First-principles data

Crystal & Space group & Case & Functional & Remark & Result \\
\hline
GeZrO₃ & #38 & - & PBE & - & harmonic average of the effective mass of holes over crystal directions 0.861 m_e \\
Ge₂SeSO₆ & #6 & - & SCAN & - & harmonic average of the effective mass of holes over crystal directions 1.707 m_e \\
Zn₂HgCdSe₄ & #156 & - & PBE & doubtful: the gap is so narrow that the bands may be inverted & harmonic average of the effective mass of holes over crystal directions 0.093 m_e \\
SnSi₂ & #44 & - & r2SCAN & - & harmonic average of the effective mass of holes over crystal directions 0.152 m_e \\
ZrSi₅N₈ & #82 & - & LDA & doubtful & harmonic average of the effective mass of holes over crystal directions 1.570 m_e \\
Zn₃STe₂ & #21 & -1.2% (001) biaxial strain & PBE & - & harmonic average of the effective mass of holes over crystal directions 0.233 m_e; energy relative to the unstrained structure 1.671 meV/atom; direction-averaged in-plane stress σ_ip (positive for tension) -0.811 GPa \\
HfZrPb₂O₆ & #99 & - & PBEsol & - & harmonic average of the effective mass of holes over crystal directions 0.562 m_e; relative energy E_rel (reference: Pmm2 structure) -0.07 meV/atom \\
RbMg2AsSe & I-4m2 & - & r2SCAN & doubtful & harmonic average of the effective mass of holes over crystal directions 0.973 m_e \\
SnTiSr₂O₆ & #99 & +2.25% (001) biaxial strain & TPSS & doubtful & harmonic average of the effective mass of holes over crystal directions 1.099 m_e \\
Sr2ZrTiO6 & P4/mmm & - & PW91 & doubtful & harmonic average of the effective mass of holes over crystal directions 1.394 m_e \\
SnHfO₄ & #65 & - & PBE & - & harmonic average of the effective mass of holes over crystal directions 1.738 m_e \\
Ti₂AgLaO₆ & #123 & +1.2% (001) biaxial strain & PBEsol+U & doubtful & harmonic average of the effective mass of holes over crystal directions 1.516 m_e \\